Computed values

At the DFT (r2SCAN) level, BaSn5 in P6/mmm shows a mass density of 6.65 g/cm³, a ΔE vs. competing phases of 69 meV/atom, a cohesive energy of 3.34 eV atom⁻¹ and an electronic density of states at the Fermi level N(E_F) of 0.48 per eV per atom.

At the DFT (r2SCAN) level, LiCa2Ga in Amm2 shows a mass density of 2.34 g/cm³, a ΔE vs. competing phases of 68 meV/atom, a cohesive energy of 2.39 eV atom⁻¹ and an electronic density of states at the Fermi level N(E_F) of 0.72 per eV per atom.

According to DFT (r2SCAN), MnCoPt in Imm2 has a mass density of 12.49 g/cm³, a ΔE vs. competing phases of 247 meV/atom, a cohesive energy of 4.81 eV atom⁻¹ and an electronic density of states at the Fermi level N(E_F) of 0.81 per eV per atom.

According to DFT (r2SCAN), MnCoGa2 in I4/mmm has a mass density of 8.00 g/cm³, a cohesive energy of 3.54 eV atom⁻¹ and an electronic density of states at the Fermi level N(E_F) of 0.26 per eV per atom.

According to DFT (r2SCAN), lithium metaborate in Pmc21 has a mass density of 2.88 g/cm³, a ΔE vs. competing phases of 73 meV/atom and a cohesive energy of 5.85 eV atom⁻¹. In the lab, LiBO2 (P21/c) shows a density of 2.18 g/cm³.

At the DFT (r2SCAN) level, CoVO3 in Cmcm shows a magnetic moment per atom of 0.80 Bohr magnetons per atom.

According to r²SCAN+U, NaMnF5 in P21 has a mass density of 3.16 g/cm³ and a ΔE vs. competing phases of 10 meV/atom.

At the DFT-PBE level, K3Au3P2 in R-3m shows a mass density of 5.68 g/cm³, a ΔE vs. competing phases of -94 meV/atom and a cohesive energy of 2.85 eV atom⁻¹.

At the r²SCAN+rVV10 level, ordered Mg0.75Zn0.25S in Cmmm shows an E_f of -1.44 eV atom⁻¹.

According to DFT (r2SCAN), HfPdGe in Pnma has a mass density of 11.81 g/cm³, a ΔE vs. competing phases of -128 meV/atom, a cohesive energy of 5.64 eV atom⁻¹ and an electronic density of states at the Fermi level N(E_F) of 0.047 per eV per atom.

At the r²SCAN+rVV10 level, RbCrSb in P4/nmm shows a maximum atomic magnetic moment μ_max of 3.81 μB, a magnetization of 0.49 T, a magnitude of the spin polarisation of the Fermi-level density of states of 100 % and an E(lowest non-FM order) − E(FM) of 4.3 meV per magnetic atom.

According to r²SCAN+U, AgMoO2F4 in P2/m has a magnetic moment per atom of 0.00 Bohr magnetons per atom.

According to DFT (r2SCAN), Li4Sr3Ge2N6 in C2/m has an E_f of -0.73 eV atom⁻¹.

At the DFT (r2SCAN) level, Gd4PdTe4 in R3m shows a mass density of 8.05 g/cm³, a ΔE vs. competing phases of 109 meV/atom, a cohesive energy of 4.64 eV atom⁻¹ and an electronic density of states at the Fermi level N(E_F) of 0.48 per eV per atom.

According to hybrid DFT (HSE06), ordered Ba0.5Sr0.5S2 in P2/c has a calculated electronic band gap of 2.60 eV.

According to DFT (r2SCAN), LaNi2In in Pmma has a modulus of elasticity in shear of 28.1 GPa and a Young's modulus (Y) of 76 GPa.

According to r²SCAN+U, MnAsO4·H2O in C2/c has a modulus of elasticity in shear of 34 GPa and a Young's modulus (Y) of 87 GPa.

At the r²SCAN+rVV10 level, RbIrTaO6 in Imm2 shows a spin polarisation of the current along its most favourable direction of 0.0 %, a maximal altermagnetic spin-splitting energy of 0.00 eV, a mean altermagnetic band splitting of 0.000 eV and a stabilization energy of the best altermagnetic state over the best non-altermagnetic state of -25.0 meV per magnetic atom.

According to r²SCAN+rVV10, MgCoSe2 in R3m has an E_f of -0.81 eV atom⁻¹.

At the DFT (r2SCAN) level, K6Cu6AlF21 in R-3 shows a maximum atomic magnetic moment μ_max of 0.72 μB, a magnetization of 0.00 T and an E(lowest non-FM order) − E(FM) of -45 meV per magnetic atom.

According to DFT (r2SCAN), Mg2Zr7Pt in P4mm has a magnetic moment per atom of 0.00 Bohr magnetons per atom.

At the r²SCAN+U level, MgV3O4 in P4/mmm shows a mass density of 5.03 g/cm³ and a ΔE vs. competing phases of 18 meV/atom.

At the DFT (r2SCAN) level, Cu2ZnTiS4 in I-42m shows a volume of 18.8 Å³/atom.

According to HSE06+D3, pyrite-type platinum dioxide has an E_f of -0.41 eV atom⁻¹. Experimentally, PtO2 (phase not stated) has a formation enthalpy of -133.98 kJ/mol (298 K).